Computed values

BaCaGe4Ni2Ru2 in C222
functional: HSE06 hybrid DFT
density of states within about 0.4 eV of the Fermi level: 0.282 states/eV per atom
highest zone-centre vibration of the computed cell: 286.1 cm⁻¹
energy of mixing from CaNiRuGe2 and BaNiRuGe2 in the I-4m2 structure: 41.40 meV/atom

HfMn3Ti2V6 in Immm, -3.6% biaxial strain in the (001) plane
functional: HSE06 hybrid DFT
density of states within about 0.4 eV of the Fermi level: 0.639 states/eV per atom
energy relative to the unstrained cell: 45.15 meV/atom
mean in-plane stress, positive in tension: -15.45 GPa

SSeTa in P2/m
functional: r2SCAN+rVV10
density of states within about 0.4 eV of the Fermi level: 0.445 states/eV per atom

MoNb3 in P4/mmm
functional: r2SCAN meta-GGA
density of states within about 0.4 eV of the Fermi level: 1.101 states/eV per atom